Simulation summary

- pentatantalum trisilicide in P-62m, without spin polarization: r2SCAN formation energy from the elements -0.55 eV/atom [experiment: Ta5Si3 (I4/mcm): formation enthalpy -76 kcal/mol (298 K)]
- Mn<sub>7</sub>Sb<sub>10</sub>O<sub>18</sub>I<sub>8</sub> in P-1: r²SCAN+U+rVV10 formation energy from the elements -1.43 eV/atom
- leiteite zinc metaarsenite: r²SCAN+D4 formation energy from the elements -1.43 eV/atom
- Ru<sub>15</sub>SnY<sub>16</sub>O<sub>48</sub> in P-1: r2SCAN formation energy from the elements -2.45 eV/atom
- ZrTeSe in P3m1: HSE06 formation energy from the elements -1.31 eV/atom
- Sm3GaO6 in Cmc21: r2SCAN formation energy from the elements -3.37 eV/atom
- CoRaO<sub>3</sub> in C2/m: r2SCAN formation energy from the elements -1.91 eV/atom
- CsB5O8 in Pnma: HSE06 formation energy from the elements -2.52 eV/atom
- nickel digermanide in Cmce: revTPSS formation energy from the elements -0.24 eV/atom
- AgZn2GaO4 in Pmn21: r2SCAN formation energy from the elements -1.47 eV/atom
- Al<sub>2</sub>GeO<sub>5</sub> in Cmcm: r2SCAN formation energy from the elements -2.70 eV/atom
- Pb<sub>2</sub>BaCl<sub>6</sub> in P-31m: r²SCAN+rVV10 formation energy from the elements -1.88 eV/atom
- Ga-jadeite (GaNaSi<sub>2</sub>O<sub>6</sub>): HSE06 formation energy from the elements -2.56 eV/atom
- Ga<sub>9</sub>Ni<sub>2</sub>Ca<sub>3</sub> in Immm: r²SCAN+rVV10 formation energy from the elements -0.49 eV/atom
- Zn<sub>3</sub>Cu<sub>6</sub>As<sub>4</sub>S<sub>12</sub> in P1: r2SCAN formation energy from the elements -0.44 eV/atom
- AlZn<sub>2</sub>Hf in P4/mmm: r2SCAN formation energy from the elements -0.36 eV/atom
- GaSn2Bi in R3m: r²SCAN+rVV10 formation energy from the elements 0.02 eV/atom
- Sr4Sn3O10 in Pbca: r2SCAN formation energy from the elements -2.55 eV/atom
- Ba8Bi15AsO48 in P312: r2SCAN formation energy from the elements -1.51 eV/atom
- Gd2W2O9 in P21/c: r²SCAN+U formation energy from the elements -2.94 eV/atom [experiment: formation enthalpy -3795 kJ/mol (298 K)]
- langasite-type SnGa<sub>5</sub>La<sub>3</sub>O<sub>14</sub>: HSE06 formation energy from the elements -2.50 eV/atom
- SnZnMg in F-43m: r2SCAN formation energy from the elements -0.12 eV/atom
- La32SbN31 in Pm-3m: r2SCAN formation energy from the elements -1.47 eV/atom
- orthorhombic perovskite GaHoO<sub>3</sub>: r2SCAN formation energy from the elements -3.02 eV/atom
- ThHgN in P2<sub>1</sub>/m: r2SCAN formation energy from the elements -1.31 eV/atom
- Bi<sub>10</sub>Te<sub>3</sub> in R-3m: r²SCAN+D4 formation energy from the elements -0.10 eV/atom
- MoNb<sub>2</sub>O<sub>6</sub> in P2<sub>1</sub>/c: r²SCAN+rVV10 formation energy from the elements -2.61 eV/atom
- Be<sub>8</sub>Zn<sub>8</sub>CuGe<sub>16</sub>N<sub>32</sub> in P2, without spin polarization: r2SCAN formation energy from the elements -0.41 eV/atom
- Mo<sub>3</sub>B in Cmcm: r2SCAN formation energy from the elements -0.18 eV/atom
- Fe<sub>3</sub>Hf in P6<sub>3</sub>/mmc: r2SCAN formation energy from the elements -0.15 eV/atom
- As<sub>3</sub>TeSe<sub>6</sub> in P2<sub>1</sub>/m: r²SCAN+rVV10 formation energy from the elements -0.03 eV/atom
- nickel niobate in P4<sub>2</sub>/mnm: r²SCAN+U formation energy from the elements -2.62 eV/atom